Calculated properties

| Crystal | Functional | Migration barrier [eV] |
|---|---|---|
| B migration along the Si⁰-Si¹⁺-O pathway at the Si(001)/SiO2 interface (model B, entry 66: Si-Si bond length 2.44 Å, Si-O-Si bond angle 167°) in charge state +1 | HSE06 (VASP, on a learned potential's structure, mesh: 2) | 1.00 |
| S hop across Si-O-Si unit no. 26 (136°), along Si(IV)-O-Si(IV), in SiO2 glass (model B) | HSE06 | 0.33 |